Simulation summary

PBE0-D3(BJ)//ωB97X-D3(BJ) predicts that gaseous WH2F (name: fluorodihydridotungsten) (remark: the doublet is spin-contaminated, so the true gap may differ much) has a relative electronic energy of the doublet state (quartet = 0) of 0.56 eV.